Relaxed structures from a DFT study of Co substituting for Al at the coincidence interface of NiAl(110) with O-terminated α-quartz SiO2(0001)

They can include metastable forms and reference structures, such as a clean host or a free molecule. Learned potentials proposed many of the starting structures, and made any amorphous part.

A periodic cell (Al91CoNi92O96Si40, net moment 2.4 μB), relaxed in r2SCAN with the first 54 atoms held:
320
Lattice="8.5906 0 0 0 20.2483 0 -0.2055 -1.1179 22.9978" pbc="T T T"
Al 0.323 1.729 0.011
Al 5.979 9.548 0.025
Al 0.394 13.598 -0.001
Ni 4.376 11.595 0.145
Ni 4.623 15.631 0.084
Ni 7.573 15.771 0.084
Al 6.074 5.73 0.183
Ni 1.766 19.882 0.2
Ni 4.412 19.917 0.238
Ni 7.407 20.069 0.189
Ni 7.306 3.6 0.286
Ni 2.131 4.267 0.263
Ni 1.568 7.398 0.301
Ni 7.726 11.599 0.334
Ni 4.506 3.777 0.377
Ni 7.671 7.635 0.387
Ni 3.167 9.546 0.438
Ni 1.755 11.624 0.533
O 2.204 10.683 20.132
Si 1.721 12.199 20.113
Si 6.151 -0.818 20.418
Si 1.805 7.101 20.401
Si 5.924 9.851 20.381
Si 6.051 14.707 20.443
Si 1.688 17.089 20.406
Si 5.831 4.633 20.533
Si 1.35 2.234 20.606
O 5.475 0.411 21.19
O 1.165 8.38 21.202
O 6.087 8.532 21.294
O 2.344 15.921 21.348
O 1.01 3.581 21.419
O 5.422 11.062 21.354
O 6.557 13.489 21.383
O 5.229 15.69 21.448
O 6.41 18.176 21.432
O 2.326 6.003 21.451
Al 2.36 9.73 21.535
O 0.728 17.831 21.503
O 6.87 3.853 21.569
O 1.46 12.817 21.64
O 1.416 0.973 21.668
O 4.889 5.296 21.715
Al -0.101 4.444 22.546
Al 3.287 5 22.596
Al 5.874 12.322 22.563
Al 5.809 16.915 22.613
Al 5.644 0.659 22.918
Al 0.334 8.46 22.94
Al 3.006 16.685 22.894
Al 0.069 16.781 22.876
Al 2.833 0.674 22.972
Al 2.891 12.56 22.989
Ni 1.487 14.754 22.977
Ni 4.698 13.733 1.824
Ni 4.659 17.79 1.843
Ni 7.372 17.812 1.767
Ni 7.425 13.737 1.919
Al 3.173 15.746 1.943
Ni 1.738 17.767 1.9
Ni 7.423 1.649 2.009
Al 0.363 3.654 2.035
Al 0.328 15.736 1.968
Al 6.058 15.761 1.975
Al 0.269 19.82 2.049
Ni 1.72 1.558 2.066
Ni 4.567 1.606 2.078
Ni 4.497 5.673 2.067
Ni 7.556 5.653 2.066
Al 6.008 7.649 2.085
Al 3.199 7.735 2.056
Ni 7.48 9.663 2.058
Al 6.046 11.71 2.069
Ni 1.756 13.706 2.098
Al 3.123 19.813 2.127
Al 6.003 19.862 2.063
Al 6.001 3.659 2.204
Ni 1.768 5.701 2.183
Ni 4.722 9.708 2.191
Al 3.117 3.591 2.251
Al 0.372 7.699 2.267
Ni 1.69 9.721 2.312
Al 0.283 11.718 2.319
Al 3.269 11.688 2.25
Al 0.268 17.768 3.913
Al 6.03 13.749 4.05
Ni 1.748 15.748 3.961
Ni 4.622 15.772 3.976
Ni 7.455 15.752 4
Al 3.179 17.773 3.95
Al 6.038 17.789 3.965
Al 0.28 1.589 4.096
Al 3.141 1.579 4.139
Al 6.036 1.594 4.114
Ni 7.495 3.617 4.113
Al 0.317 5.644 4.144
Al 6.034 5.634 4.109
Ni 7.441 7.648 4.108
Ni 4.609 7.651 4.081
Al 3.22 13.746 4.078
Al 0.294 13.753 4.112
Ni 1.681 19.807 4.087
Ni 4.602 19.804 4.066
Ni 7.46 19.811 4.074
Ni 1.683 3.611 4.178
Ni 4.591 3.61 4.172
Al 3.164 5.642 4.167
Ni 1.8 7.681 4.169
Al 0.287 9.7 4.218
Al 3.213 9.695 4.199
Al 6.067 9.688 4.162
Ni 1.774 11.717 4.237
Ni 4.663 11.711 4.218
Ni 7.422 11.745 4.22
Ni 1.715 17.789 5.885
Al 3.14 15.758 6.029
Ni 4.573 17.8 6.006
Ni 7.473 17.758 5.969
Ni 4.604 1.611 6.146
Ni 7.489 5.646 6.142
Al 6.032 7.651 6.133
Ni 1.763 13.72 6.144
Al 0.358 15.763 6.054
Al 6.029 15.761 6.05
Al 0.297 19.79 6.137
Al 3.135 19.826 6.082
Al 6.033 19.812 6.086
Ni 1.676 1.583 6.182
Ni 7.487 1.578 6.179
Al 0.301 3.626 6.214
Al 3.121 3.611 6.17
Al 6.071 3.6 6.18
Ni 4.613 5.604 6.155
Ni 1.714 5.665 6.182
Al 0.31 7.681 6.159
Al 3.199 7.665 6.155
Ni 1.748 9.716 6.22
Ni 4.636 9.686 6.218
Ni 7.462 9.695 6.18
Al 0.296 11.725 6.244
Al 3.205 11.72 6.219
Al 6.052 11.745 6.245
Ni 4.608 13.749 6.156
Ni 7.468 13.755 6.173
Co 0.361 17.785 7.938
Al 3.048 17.802 7.944
Ni 4.475 15.808 8.031
Ni 7.601 15.772 8.022
Al 6.045 17.766 7.967
Al 3.145 1.574 8.111
Ni 4.542 3.595 8.144
Al 3.162 5.641 8.144
Al 6.084 5.628 8.11
Ni 1.789 7.69 8.132
Ni 7.442 7.68 8.127
Ni 4.543 19.784 8.058
Ni 7.48 19.79 8.132
Al 6.047 1.52 8.157
Al 0.285 1.587 8.245
Al 0.283 5.691 8.23
Ni 4.607 7.658 8.155
Al 0.288 9.701 8.202
Al 3.194 9.685 8.193
Al 6.07 9.704 8.172
Al 0.364 13.731 8.162
Al 3.209 13.741 8.197
Al 5.965 13.851 8.232
Ni 1.725 3.632 8.3
Ni 7.546 3.614 8.27
Ni 1.802 11.73 8.266
Ni 4.631 11.717 8.269
Ni 1.768 15.718 8.298
Ni 1.714 19.843 8.251
Ni 7.393 11.78 8.354
Ni 4.527 17.763 9.746
Ni 6.082 15.865 9.828
Ni 7.508 17.838 9.775
Ni 7.486 13.813 9.949
Ni 1.663 17.82 9.945
Ni 4.567 1.585 9.999
Ni 1.778 5.657 10.028
Ni 4.667 5.701 9.964
Ni 4.677 9.652 10.025
Ni 1.836 1.598 10.063
Al 5.969 3.609 10.075
Ni 7.395 5.603 10.146
Ni 0.325 7.637 10.059
Ni 7.448 9.608 10.095
Ni 1.721 9.71 10.053
Ni 1.798 13.655 10.113
Ni 7.377 1.657 10.151
Al 6.082 7.668 10.222
Ni 5.931 19.724 10.162
Al 0.129 -0.373 10.341
Al 0.305 11.756 10.326
Al 0.235 15.867 10.305
Al 3.296 -0.492 10.436
Al 3.143 7.679 10.417
Al 3.255 11.619 10.354
Al 3.277 15.828 10.36
Al 3.248 3.671 10.498
Al 0.398 3.592 10.612
Al 6.042 11.736 10.571
O 4.57 12.354 11.628
Al 6.038 17.544 11.635
O 7.636 11.306 11.7
O 3.156 14.547 11.652
O 0.188 15.341 12.009
Al 5.544 0.895 12.083
Al 0.942 8.039 12.207
Al 1.377 18.364 12.169
O 0.327 -0.428 12.307
O 3.641 4.142 12.268
O 0.65 4.191 12.313
Al 5.269 5.394 12.287
O 7.076 5.596 12.3
O 2.769 7.958 12.292
O 2.92 19.215 12.537
O 7.123 1.443 12.629
O 4.626 17.188 12.637
Si 3.948 13.52 12.651
O 7.237 17.384 12.893
O 0.473 9.435 13.098
O 4.471 1.724 13.167
Si 8.355 5.192 13.182
O 4.988 6.848 13.162
Si 8.155 10.736 13.181
Si 8.212 16.184 13.229
Si 8.289 0.654 13.376
Si 4.037 18.43 13.418
Si 4.02 3.181 13.525
Si 3.829 7.835 13.542
O 5.133 14.288 13.471
O 0.632 6.613 13.693
O 2.963 12.727 13.704
O 1.002 17.23 13.667
O 5.249 19.512 13.725
O 0.409 11.97 13.823
O 0.804 1.69 13.929
O 5.301 4.19 13.951
O 4.425 9.275 13.987
O 6.816 10.409 13.999
O 7.568 15.186 14.34
O 7.659 -0.163 14.648
O 7.802 4.598 14.603
O 2.932 3.094 14.71
Si 1.767 12.186 14.687
O 2.989 7.196 14.77
Si 6.091 14.601 14.758
O 3.316 17.91 14.778
Si 5.712 9.663 14.889
Si 6.165 -0.582 15.091
Si 1.833 17.382 15.12
Si 1.734 2.102 15.178
Si 6.326 4.408 15.231
Si 1.459 6.947 15.16
O 2.04 10.776 15.46
O 6.246 13.2 15.543
O 6.295 8.322 15.595
O 1.728 15.912 15.689
O 2.227 0.706 15.822
O 0.942 8.317 15.844
O 1.518 13.303 15.829
O 5.448 15.702 15.765
O 6.139 18.268 15.858
O 5.471 0.57 15.973
O 5.849 5.714 16.032
O 5.284 10.729 16.013
O 6.23 3.095 16.132
O 1.407 5.659 16.114
O 1.169 18.489 16.07
O 0.975 2.982 16.308
Si 1.546 9.673 16.555
Si 6.06 7.175 16.706
Si 5.728 12.14 16.651
Si 1.575 14.654 16.69
Si 5.758 16.965 16.735
Si 1.715 -0.431 16.849
Si 5.679 1.822 16.961
Si 1.238 4.371 17.091
O 2.831 9.267 17.441
O 4.396 12.661 17.387
O 0.362 10.267 17.485
O 0.202 14.783 17.533
O 4.258 2.202 17.633
O 7.391 7.074 17.63
O 4.761 7.502 17.596
O 2.878 14.741 17.635
O 4.407 17.217 17.6
O 0.464 0.115 17.687
O 6.927 11.944 17.695
O 7.056 16.727 17.672
O 2.986 -0.809 17.751
O -0.116 4.642 17.945
O 2.578 4.221 18.022
O 6.76 1.429 18.07
Si 3.863 8.548 18.445
Si 3.842 13.736 18.445
Si 8.052 11.141 18.514
Si 8.144 15.894 18.523
Si 3.873 18.389 18.595
Si 3.603 3.172 18.745
Si 7.952 5.989 18.686
Si 8.044 0.756 18.759
O 0.805 16.75 19.088
O 4.816 9.605 19.201
O 0.371 12.283 19.234
O 5.108 14.419 19.16
O 5.21 19.065 19.155
O 0.651 6.564 19.433
O 0.187 1.956 19.54
O 4.848 3.885 19.506
O 3.049 7.689 19.555
O 7.33 10.214 19.626
O 2.929 13.098 19.585
O 6.742 5.65 19.696
O 7.592 -0.4 19.783
O 2.769 2.323 19.834
O 7.418 15.313 19.831
O 2.962 17.905 19.831

A periodic cell (Al91CoNi92O96Si40, net moment 2.3 μB), relaxed in r2SCAN with the first 54 atoms held:
320
Lattice="8.5906 0 0 0 20.2483 0 -0.2055 -1.1179 22.9978" pbc="T T T"
Al 0.323 1.729 0.011
Al 5.979 9.548 0.025
Al 0.394 13.598 -0.001
Ni 4.376 11.595 0.145
Ni 4.623 15.631 0.084
Ni 7.573 15.771 0.084
Al 6.074 5.73 0.183
Ni 1.766 19.882 0.2
Ni 4.412 19.917 0.238
Ni 7.407 20.069 0.189
Ni 7.306 3.6 0.286
Ni 2.131 4.267 0.263
Ni 1.568 7.398 0.301
Ni 7.726 11.599 0.334
Ni 4.506 3.777 0.377
Ni 7.671 7.635 0.387
Ni 3.167 9.546 0.438
Ni 1.755 11.624 0.533
O 2.204 10.683 20.132
Si 1.721 12.199 20.113
Si 6.151 -0.818 20.418
Si 1.805 7.101 20.401
Si 5.924 9.851 20.381
Si 6.051 14.707 20.443
Si 1.688 17.089 20.406
Si 5.831 4.633 20.533
Si 1.35 2.234 20.606
O 5.475 0.411 21.19
O 1.165 8.38 21.202
O 6.087 8.532 21.294
O 2.344 15.921 21.348
O 1.01 3.581 21.419
O 5.422 11.062 21.354
O 6.557 13.489 21.383
O 5.229 15.69 21.448
O 6.41 18.176 21.432
O 2.326 6.003 21.451
Al 2.36 9.73 21.535
O 0.728 17.831 21.503
O 6.87 3.853 21.569
O 1.46 12.817 21.64
O 1.416 0.973 21.668
O 4.889 5.296 21.715
Al -0.101 4.444 22.546
Al 3.287 5 22.596
Al 5.874 12.322 22.563
Al 5.809 16.915 22.613
Al 5.644 0.659 22.918
Al 0.334 8.46 22.94
Al 3.006 16.685 22.894
Al 0.069 16.781 22.876
Al 2.833 0.674 22.972
Al 2.891 12.56 22.989
Ni 1.487 14.754 22.977
Ni 4.699 13.732 1.825
Ni 4.665 17.789 1.835
Ni 7.377 17.812 1.778
Ni 7.426 13.738 1.917
Al 3.175 15.745 1.943
Ni 1.736 17.767 1.9
Ni 7.424 1.648 2.01
Al 0.364 3.653 2.035
Al 0.329 15.735 1.971
Al 6.058 15.76 1.977
Al 0.272 19.819 2.05
Ni 1.721 1.558 2.067
Ni 4.569 1.607 2.078
Ni 4.499 5.672 2.067
Ni 7.556 5.652 2.066
Al 6.01 7.649 2.085
Al 3.2 7.734 2.056
Ni 7.482 9.662 2.057
Al 6.048 11.71 2.069
Ni 1.758 13.705 2.098
Al 3.125 19.812 2.124
Al 6.002 19.861 2.064
Al 6.003 3.658 2.204
Ni 1.77 5.701 2.183
Ni 4.723 9.708 2.19
Al 3.27 11.688 2.25
Al 3.118 3.591 2.252
Al 0.373 7.698 2.266
Ni 1.691 9.721 2.311
Al 0.284 11.718 2.318
Al 0.28 17.768 3.931
Al 3.188 17.77 3.937
Al 6.035 13.748 4.049
Ni 1.755 15.747 3.96
Ni 4.623 15.771 3.985
Ni 7.456 15.754 3.999
Al 6.037 17.788 3.97
Al 0.283 1.589 4.096
Al 3.143 1.576 4.141
Al 6.038 1.592 4.116
Ni 7.497 3.616 4.114
Al 0.32 5.642 4.143
Al 6.035 5.633 4.109
Ni 7.444 7.646 4.106
Ni 4.611 7.651 4.082
Al 0.297 13.75 4.111
Al 3.222 13.748 4.079
Ni 1.694 19.805 4.085
Ni 4.599 19.804 4.071
Ni 7.458 19.807 4.066
Ni 1.685 3.61 4.177
Ni 4.593 3.608 4.171
Al 3.167 5.641 4.168
Ni 1.801 7.68 4.169
Al 0.29 9.699 4.217
Al 3.215 9.694 4.199
Al 6.069 9.687 4.161
Ni 1.777 11.717 4.237
Ni 4.666 11.711 4.216
Ni 7.425 11.743 4.222
Ni 1.734 17.793 5.89
Al 0.358 15.748 6.038
Al 3.139 15.773 6.043
Ni 4.584 17.796 5.997
Ni 7.491 17.762 5.992
Ni 4.603 1.606 6.146
Ni 7.492 5.644 6.14
Al 6.035 7.649 6.131
Ni 1.776 13.719 6.144
Al 6.038 15.76 6.054
Al 0.3 19.812 6.114
Al 3.136 19.805 6.101
Al 6.036 19.811 6.087
Ni 1.69 1.584 6.182
Ni 7.487 1.58 6.185
Al 0.305 3.622 6.215
Al 3.126 3.613 6.169
Al 6.072 3.599 6.181
Ni 4.616 5.604 6.156
Ni 1.715 5.663 6.183
Al 0.313 7.679 6.158
Al 3.201 7.663 6.155
Ni 1.75 9.714 6.218
Ni 4.639 9.684 6.218
Ni 7.465 9.695 6.178
Al 0.301 11.726 6.244
Al 3.21 11.715 6.218
Al 6.053 11.744 6.244
Ni 4.61 13.75 6.15
Ni 7.47 13.753 6.178
Al 0.397 17.777 7.944
Ni 4.473 15.797 8.03
Ni 7.609 15.776 8.028
Co 3.081 17.8 7.954
Al 6.027 17.765 7.971
Al 3.153 1.586 8.113
Ni 4.548 3.602 8.143
Al 3.163 5.639 8.145
Al 6.09 5.625 8.11
Ni 1.792 7.687 8.131
Ni 7.444 7.678 8.122
Ni 4.543 19.787 8.062
Ni 7.484 19.785 8.129
Al 6.043 1.516 8.159
Al 0.295 1.57 8.244
Al 0.284 5.689 8.229
Ni 4.61 7.656 8.155
Al 0.29 9.698 8.199
Al 3.195 9.682 8.193
Al 6.077 9.701 8.171
Al 0.379 13.742 8.162
Al 3.219 13.719 8.195
Al 5.964 13.848 8.23
Ni 1.744 19.833 8.249
Ni 1.724 3.631 8.3
Ni 7.554 3.602 8.274
Ni 1.799 11.725 8.265
Ni 4.639 11.705 8.268
Ni 1.802 15.713 8.298
Ni 7.4 11.787 8.352
Ni 4.518 17.764 9.746
Ni 6.07 15.862 9.825
Ni 7.505 17.832 9.779
Ni 7.489 13.824 9.943
Ni 1.705 17.81 9.947
Ni 4.567 1.594 10.002
Ni 1.777 5.656 10.027
Ni 4.67 5.703 9.964
Ni 4.682 9.647 10.023
Ni 1.839 1.598 10.064
Al 5.971 3.609 10.075
Ni 7.4 5.596 10.145
Ni 0.323 7.635 10.058
Ni 7.452 9.61 10.093
Ni 1.72 9.707 10.051
Ni 1.809 13.647 10.113
Ni 7.375 1.647 10.153
Al 6.092 7.665 10.221
Ni 5.923 19.719 10.16
Al 0.142 -0.374 10.333
Al 0.307 11.757 10.325
Al 0.261 15.864 10.308
Al 3.304 -0.484 10.439
Al 3.144 7.677 10.416
Al 3.256 11.613 10.352
Al 3.308 15.807 10.352
Al 3.249 3.674 10.498
Al 0.398 3.591 10.613
Al 6.044 11.734 10.568
O 4.573 12.347 11.628
O 3.157 14.537 11.649
Al 5.986 17.513 11.633
O 7.637 11.312 11.7
O 0.192 15.332 12.009
Al 5.534 0.892 12.083
Al 0.941 8.039 12.205
Al 1.356 18.357 12.166
O 0.321 -0.428 12.303
O 3.639 4.145 12.268
O 0.646 4.187 12.315
Al 5.267 5.396 12.287
O 7.074 5.595 12.301
O 2.768 7.958 12.291
O 2.913 19.198 12.518
O 7.118 1.441 12.615
Si 3.947 13.51 12.65
O 4.615 17.166 12.69
O 7.237 17.382 12.845
O 0.472 9.436 13.095
O 4.468 1.727 13.17
Si 8.353 5.191 13.183
O 4.987 6.848 13.163
Si 8.154 10.737 13.18
Si 8.201 16.183 13.216
Si 8.281 0.654 13.37
Si 4.021 18.43 13.428
Si 4.015 3.183 13.526
Si 3.828 7.837 13.542
O 5.128 14.28 13.472
O 0.63 6.612 13.693
O 2.962 12.718 13.702
O 0.982 17.235 13.671
O 5.232 19.517 13.723
O 0.407 11.97 13.825
O 0.793 1.69 13.928
O 5.297 4.192 13.954
O 4.424 9.276 13.986
O 6.815 10.407 13.999
O 7.553 15.199 14.335
O 7.647 -0.164 14.638
O 7.799 4.597 14.604
O 2.924 3.092 14.708
Si 1.765 12.184 14.688
O 2.987 7.199 14.77
Si 6.083 14.6 14.759
O 3.285 17.94 14.791
Si 5.711 9.663 14.889
Si 6.154 -0.584 15.088
Si 1.81 17.389 15.126
Si 1.726 2.1 15.177
Si 6.323 4.407 15.231
Si 1.457 6.946 15.16
O 2.038 10.775 15.462
O 6.249 13.2 15.541
O 6.293 8.32 15.594
O 1.724 15.915 15.689
O 2.218 0.7 15.816
O 0.94 8.316 15.845
O 1.52 13.305 15.827
O 5.439 15.695 15.771
O 6.132 18.259 15.844
O 5.468 0.564 15.98
O 5.848 5.711 16.037
O 5.285 10.729 16.013
O 6.228 3.09 16.127
O 1.407 5.657 16.112
O 1.142 18.488 16.082
O 0.972 2.98 16.31
Si 1.544 9.672 16.556
Si 5.729 12.14 16.65
Si 6.059 7.174 16.707
Si 1.574 14.656 16.689
Si 5.754 16.962 16.734
Si 1.706 -0.432 16.85
Si 5.676 1.821 16.962
Si 1.237 4.37 17.091
O 2.829 9.266 17.442
O 4.396 12.664 17.383
O 0.36 10.266 17.486
O 0.2 14.784 17.532
O 4.254 2.204 17.631
O 7.39 7.075 17.63
O 4.76 7.501 17.596
O 2.876 14.743 17.635
O 4.407 17.219 17.601
O 2.98 -0.812 17.748
O 0.462 0.125 17.689
O 6.926 11.945 17.696
O 7.055 16.728 17.668
O -0.117 4.643 17.944
O 2.576 4.222 18.021
O 6.755 1.433 18.074
Si 3.862 8.548 18.445
Si 3.842 13.737 18.443
Si 8.051 11.142 18.514
Si 8.143 15.895 18.521
Si 3.871 18.391 18.594
Si 3.601 3.174 18.744
Si 7.952 5.99 18.686
Si 8.04 0.76 18.762
O 0.805 16.75 19.088
O 4.817 9.605 19.201
O 0.371 12.283 19.235
O 5.108 14.419 19.16
O 5.208 19.068 19.155
O 0.652 6.564 19.432
O 0.183 1.959 19.544
O 4.847 3.885 19.506
O 3.049 7.69 19.556
O 7.33 10.214 19.627
O 2.928 13.097 19.583
O 6.742 5.65 19.696
O 7.591 -0.4 19.782
O 2.767 2.322 19.832
O 7.416 15.315 19.828
O 2.962 17.906 19.831

A periodic cell (Al91CoNi92O96Si40, net moment 2.8 μB), relaxed in r2SCAN with the first 54 atoms held:
320
Lattice="8.5906 0 0 0 20.2483 0 -0.2055 -1.1179 22.9978" pbc="T T T"
Al 0.323 1.729 0.011
Al 5.979 9.548 0.025
Al 0.394 13.598 -0.001
Ni 4.376 11.595 0.145
Ni 4.623 15.631 0.084
Ni 7.573 15.771 0.084
Al 6.074 5.73 0.183
Ni 1.766 19.882 0.2
Ni 4.412 19.917 0.238
Ni 7.407 20.069 0.189
Ni 7.306 3.6 0.286
Ni 2.131 4.267 0.263
Ni 1.568 7.398 0.301
Ni 7.726 11.599 0.334
Ni 4.506 3.777 0.377
Ni 7.671 7.635 0.387
Ni 3.167 9.546 0.438
Ni 1.755 11.624 0.533
O 2.204 10.683 20.132
Si 1.721 12.199 20.113
Si 6.151 -0.818 20.418
Si 1.805 7.101 20.401
Si 5.924 9.851 20.381
Si 6.051 14.707 20.443
Si 1.688 17.089 20.406
Si 5.831 4.633 20.533
Si 1.35 2.234 20.606
O 5.475 0.411 21.19
O 1.165 8.38 21.202
O 6.087 8.532 21.294
O 2.344 15.921 21.348
O 1.01 3.581 21.419
O 5.422 11.062 21.354
O 6.557 13.489 21.383
O 5.229 15.69 21.448
O 6.41 18.176 21.432
O 2.326 6.003 21.451
Al 2.36 9.73 21.535
O 0.728 17.831 21.503
O 6.87 3.853 21.569
O 1.46 12.817 21.64
O 1.416 0.973 21.668
O 4.889 5.296 21.715
Al -0.101 4.444 22.546
Al 3.287 5 22.596
Al 5.874 12.322 22.563
Al 5.809 16.915 22.613
Al 5.644 0.659 22.918
Al 0.334 8.46 22.94
Al 3.006 16.685 22.894
Al 0.069 16.781 22.876
Al 2.833 0.674 22.972
Al 2.891 12.56 22.989
Ni 1.487 14.754 22.977
Ni 4.699 13.732 1.825
Ni 4.661 17.79 1.837
Ni 7.374 17.813 1.771
Ni 7.426 13.737 1.919
Al 3.175 15.745 1.942
Ni 1.737 17.769 1.904
Ni 7.422 1.649 2.006
Al 0.363 3.655 2.033
Al 0.328 15.735 1.969
Al 6.058 15.76 1.978
Al 0.269 19.821 2.046
Ni 1.722 1.559 2.064
Ni 4.568 1.607 2.075
Ni 4.493 5.673 2.064
Ni 7.558 5.653 2.066
Al 6.009 7.649 2.087
Al 3.2 7.735 2.058
Ni 7.481 9.664 2.056
Al 6.047 11.709 2.067
Ni 1.757 13.706 2.098
Al 3.124 19.813 2.123
Al 6.003 19.862 2.061
Al 6.001 3.661 2.203
Ni 1.771 5.701 2.189
Ni 4.722 9.708 2.191
Al 3.269 11.687 2.25
Al 3.12 3.593 2.253
Al 0.372 7.698 2.267
Ni 1.691 9.72 2.311
Al 0.284 11.717 2.318
Al 0.269 17.768 3.919
Al 3.187 17.771 3.942
Al 6.032 13.747 4.048
Ni 1.752 15.747 3.955
Ni 4.621 15.771 3.982
Ni 7.456 15.751 4.003
Al 6.038 17.788 3.964
Al 0.281 1.592 4.091
Al 3.141 1.581 4.136
Al 6.037 1.596 4.11
Ni 7.491 3.618 4.113
Al 0.32 5.643 4.144
Al 6.034 5.635 4.107
Ni 7.442 7.647 4.11
Ni 4.61 7.651 4.09
Al 0.296 13.748 4.111
Al 3.22 13.745 4.078
Ni 1.687 19.807 4.076
Ni 4.6 19.806 4.064
Ni 7.458 19.81 4.065
Ni 1.683 3.61 4.174
Ni 4.599 3.611 4.178
Al 3.172 5.641 4.178
Ni 1.802 7.68 4.169
Al 0.289 9.698 4.218
Al 3.214 9.694 4.2
Al 6.068 9.683 4.162
Ni 1.776 11.715 4.239
Ni 4.666 11.711 4.214
Ni 7.421 11.741 4.218
Ni 1.722 17.795 5.886
Al 0.357 15.748 6.043
Al 3.139 15.758 6.035
Al 6.033 15.761 6.049
Ni 4.57 17.799 6.002
Ni 7.491 17.762 5.983
Ni 4.61 1.612 6.135
Ni 7.509 5.649 6.121
Al 6.03 7.633 6.142
Ni 1.77 13.713 6.146
Al 0.293 19.812 6.111
Al 3.137 19.826 6.081
Al 6.032 19.81 6.079
Ni 1.682 1.584 6.181
Ni 7.477 1.583 6.173
Al 0.304 3.623 6.209
Al 3.12 3.614 6.166
Al 6.074 3.622 6.196
Ni 4.619 5.607 6.172
Ni 1.712 5.664 6.185
Al 0.317 7.683 6.158
Al 3.198 7.664 6.162
Ni 1.752 9.716 6.222
Ni 4.641 9.681 6.217
Ni 7.457 9.686 6.178
Al 0.296 11.72 6.243
Al 3.211 11.714 6.218
Al 6.053 11.74 6.243
Ni 4.613 13.747 6.154
Ni 7.465 13.749 6.175
Ni 4.487 15.797 8.032
Ni 7.591 15.766 8.028
Al 0.357 17.78 7.957
Al 3.08 17.803 7.96
Al 6.033 17.767 7.964
Al 6.035 1.528 8.145
Al 3.154 1.595 8.103
Ni 4.541 3.608 8.136
Al 3.165 5.642 8.145
Co 6.106 5.628 8.103
Ni 1.784 7.681 8.14
Ni 7.431 7.68 8.111
Ni 4.547 19.791 8.058
Ni 7.472 19.799 8.13
Ni 1.72 -0.4 8.224
Al 0.282 1.595 8.236
Al 0.262 5.691 8.227
Ni 4.617 7.649 8.167
Al 0.283 9.686 8.201
Al 3.198 9.668 8.196
Al 6.074 9.706 8.176
Al 0.37 13.733 8.156
Al 3.216 13.727 8.197
Al 5.963 13.835 8.239
Ni 1.719 3.637 8.297
Ni 7.542 3.615 8.26
Ni 1.8 11.719 8.262
Ni 4.631 11.703 8.266
Ni 7.402 11.781 8.348
Ni 1.782 15.713 8.288
Ni 6.076 15.845 9.846
Ni 4.552 17.763 9.764
Ni 7.472 17.835 9.794
Ni 4.691 5.71 9.945
Ni 7.497 13.819 9.945
Ni 4.562 1.59 9.996
Al 5.966 3.603 10.05
Ni 1.765 5.654 10.021
Ni 4.679 9.651 10.028
Ni 1.679 17.823 9.957
Ni 1.839 1.587 10.055
Ni 7.364 1.645 10.124
Ni 0.299 7.631 10.057
Ni 7.455 9.625 10.106
Ni 1.715 9.704 10.052
Ni 1.799 13.657 10.108
Ni 7.377 5.597 10.164
Al 6.106 7.679 10.21
Ni 5.925 19.738 10.173
Al 0.12 -0.379 10.348
Al 3.253 11.617 10.35
Al 0.309 11.763 10.325
Al 0.245 15.872 10.315
Al 3.298 -0.498 10.435
Al 3.145 7.668 10.414
Al 3.292 15.823 10.352
Al 3.248 3.683 10.485
Al 0.393 3.577 10.605
Al 6.039 11.747 10.563
O 4.567 12.353 11.625
O 3.154 14.545 11.648
O 7.636 11.302 11.693
Al 6.006 17.519 11.661
O 0.191 15.346 12.019
Al 5.546 0.905 12.086
Al 0.928 8.03 12.202
Al 1.36 18.374 12.182
O 0.309 -0.42 12.315
O 3.638 4.145 12.261
O 0.645 4.183 12.304
Al 5.246 5.391 12.273
O 7.063 5.572 12.284
O 2.758 7.953 12.284
O 2.909 19.213 12.548
Si 3.943 13.518 12.648
O 7.103 1.457 12.677
O 4.608 17.177 12.682
O 7.229 17.382 12.896
O 4.985 6.849 13.148
O 0.471 9.431 13.094
O 4.443 1.721 13.152
Si 8.345 5.182 13.171
Si 8.15 10.73 13.176
Si 8.207 16.185 13.237
Si 8.276 0.657 13.394
Si 4.023 18.434 13.439
Si 4.008 3.18 13.52
Si 3.82 7.83 13.533
O 5.127 14.283 13.472
O 0.618 6.606 13.685
O 2.955 12.723 13.698
O 0.99 17.238 13.68
O 5.241 19.513 13.735
O 0.401 11.964 13.822
O 0.8 1.688 13.938
O 5.29 4.186 13.948
O 4.414 9.268 13.988
O 6.806 10.399 13.987
O 7.561 15.185 14.345
O 7.792 4.593 14.593
O 7.659 -0.174 14.663
O 2.924 3.096 14.709
Si 1.761 12.183 14.683
O 2.981 7.179 14.756
Si 6.084 14.597 14.76
O 3.298 17.929 14.803
Si 5.706 9.657 14.884
Si 6.16 -0.587 15.099
Si 1.819 17.387 15.134
Si 1.732 2.1 15.184
Si 6.318 4.403 15.225
Si 1.45 6.94 15.152
O 2.037 10.774 15.458
O 6.241 13.195 15.541
O 6.292 8.316 15.589
O 1.722 15.912 15.694
O 2.226 0.702 15.825
O 0.944 8.313 15.837
O 1.514 13.302 15.824
O 5.441 15.694 15.77
O 6.131 18.261 15.862
O 5.469 0.565 15.982
O 5.846 5.71 16.028
O 5.284 10.723 16.009
O 6.228 3.091 16.127
O 1.397 5.654 16.109
O 1.152 18.487 16.09
O 0.974 2.978 16.316
Si 1.546 9.669 16.552
Si 5.728 12.133 16.649
Si 6.058 7.171 16.703
Si 1.573 14.65 16.69
Si 5.753 16.957 16.74
Si 1.711 -0.431 16.856
Si 5.676 1.822 16.963
Si 1.236 4.371 17.093
O 2.831 9.263 17.437
O 4.397 12.652 17.391
O 0.363 10.259 17.485
O 0.203 14.777 17.538
O 4.255 2.206 17.631
O 7.389 7.071 17.626
O 4.761 7.499 17.594
O 2.88 14.734 17.63
O 4.405 17.211 17.608
O 0.465 0.125 17.693
O 6.93 11.937 17.69
O 7.055 16.72 17.672
O 2.985 -0.811 17.754
O -0.117 4.641 17.948
O 2.577 4.226 18.022
O 6.757 1.434 18.075
Si 3.863 8.546 18.444
Si 3.844 13.732 18.444
Si 8.053 11.137 18.512
Si 8.145 15.891 18.524
Si 3.873 18.388 18.597
Si 3.601 3.175 18.744
Si 7.951 5.99 18.686
Si 8.041 0.761 18.763
O 0.806 16.749 19.088
O 4.817 9.603 19.2
O 0.372 12.28 19.232
O 5.109 14.417 19.159
O 5.211 19.065 19.155
O 0.65 6.567 19.432
O 0.182 1.96 19.545
O 4.847 3.886 19.506
O 3.048 7.689 19.555
O 7.33 10.213 19.626
O 2.929 13.099 19.586
O 6.741 5.652 19.697
O 7.592 -0.399 19.783
O 2.767 2.324 19.832
O 7.419 15.313 19.833
O 2.962 17.907 19.834
